Computed values

We ran transition-state theory on r2SCAN+rVV10 (no better than guessing on published processes) on the initial uptake of MoCl5 after the inhibitor iodoethane (100 Pa; a full layer wherever it stays) on bare W(110) surface versus an amorphous Si3N4 surface with 4.3 NH2 per nm² and 4.3 NH per nm² (precursor at 10 Pa) (remark: this method missed its lab check on sticking probabilities; first steps on ideal surfaces, not a film's selectivity; one patch of a glass that a learned potential made; the limits are for a further step that takes 1 s or no time; the slab has a lower form; this approach missed its lab check on selectivity; uptake on Si3N4 may be too high; uptake on W(110) is rough) and found that its minimum log10 ratio of the uptake rate on W(110) to that on Si3N4 at 550 °C is -2.7 and its upper bound for the uptake rate on W(110) relative to that on Si3N4, as log10, at 550 °C is 0.5.